{"formula": "orthorhombic Mo2 Tc3 V3", "sg": "Pmmm, No. 47", "xc": "DFT-r2SCAN", "300 K resistivity of 8-nm-wide square nanowires calculated with the r²SCAN functional [μΩ cm]": 19.4}
{"formula": "orthorhombic Be1 Cu2 Lu1 Ni2", "sg": "Cmmm, No. 65", "xc": "DFT-r2SCAN", "300 K resistivity of 8-nm-wide square nanowires calculated with the r²SCAN functional [μΩ cm]": 16.4}
{"formula": "rhombohedral N3 Si1 Ti4", "sg": "R-3m, No. 166", "xc": "DFT-r2SCAN", "300 K resistivity of 8-nm-wide square nanowires calculated with the r²SCAN functional [μΩ cm]": 42.6}
{"formula": "hexagonal B4 Hf1 Ti1", "sg": "P6/mmm, No. 191", "xc": "DFT-r2SCAN", "300 K resistivity of 8-nm-wide square nanowires calculated with the r²SCAN functional [μΩ cm]": 26.5}